First-principles data

Calculations on Al on Hf's site next to interstitial H in monoclinic HfO2 in P21/c (charge +1, spin 1/2, about C1 symmetry, nucleus: Hf with 7 O at 2.02 to 2.25 Å, 2.2 Å from the atom with the most spin) with DD-PBE0 on HSE06 geometries (remark: a lower, rearranged state exists; the isotropic part lacks core polarization) yield a ¹⁷⁷Hf isotropic hyperfine parameter a_iso of -13.0 MHz and an axial part (A∥ − A_iso)/2 of the ¹⁷⁷Hf hyperfine tensor of 0.70 MHz.